A neutral Ca vacancy in Ca6SnO8 (Fm-3m) (Ca-rich) was studied in r²SCAN, where its formation energy equals 9.60 eV.
Within r²SCAN, the (100) facet of tetra-auricupride (AuCu) (Au termination above Cu) is found to have a work function of 5.05 eV.
Mg_Na in KLaNaNbO5 (P4/nmm) was studied in r²SCAN with HSE06 band edges (remark: further charges may be stable), where its emission width at 300 K (hole capture at charge 0) equals 0.71 eV.
The (112) surface of SrFe2(P2O7)2 (P-1) (ending in O over half a plane of O and O) was studied in r²SCAN+U, where its outer atoms move out from slab middle (O) equals 0.48 Å.
Within HSE, ClInO3Te (P2_1/c) is found to have a computed layer band gap of 4.75 eV.
Within r²SCAN, the (110) surface of A15 V3Ir (Pm-3n) (ending in V over V and Ir and, on the other side, ending in V over Ir) is found to have a mean surface energy of 3.38 J/m² and a mean tensile surface stress averaged over directions of 1.8 N/m.
The dilute limit of Bi doping in Mo3S4 (R-3) was studied in r²SCAN (remark: it replaces S; with a chemical potential of -1.47 eV for the replaced atom), where its heat of solution from its element equals 0.57 eV.
N_Te in HgTe2Zn (P-4m2) (under the most favorable growth conditions for the defect) was studied in r²SCAN+rVV10 with HSE06 band edges, where its formation energy with Fermi level in mid gap equals 3.22 eV.
Within r²SCAN, the (01-18) Al2B2CaO7 surface (R-3c) (O termination above Al, O and O) is found to have an outer atoms move out from slab middle (O) of 0.11 Å.
Within r²SCAN+rVV10, CeGa2GdI2 (P3m1) is found to have a layer strain when freed of 0.0 %, a layer spacing in the crystal of 11.65 Å and a shortest contact between layers of 4.19 Å.
Al and Zr on each other's sites in Zr5Al4 (P63/mcm) (charge: 0) was studied in r²SCAN, where its energy to exchange two nearby atoms equals 1.40 eV.
A random alloy of BaZr0.25Nb0.75O3 (Pm-3m) was studied in r²SCAN, where its mean nearest neighbour distances (Zr–O) equals 2.10 Å and its mean nearest neighbour distances (Nb–O) equals 2.05 Å.